DFT results

Task: estimate the harmonic transition-state theory on optB88-vdW//rev-vdW-DF2 result for the reaction CH2CH* + O* → CH2C* + OH* on Ru(10-11) (remark: the same calculation in rev-vdW-DF2 missed its lab check on barriers).
Answer: base-10 logarithm of the per-site forward rate constant in s⁻¹ at 200 °C and unit coverages 2.9, base-10 logarithm of the per-site forward rate constant in s⁻¹ at 300 °C and unit coverages 4.8, base-10 logarithm of the per-site forward rate constant in s⁻¹ at 400 °C and unit coverages 6.2 and log10 of the site-normalized backward rate constant in s⁻¹ at unit coverages, 300 °C 4.4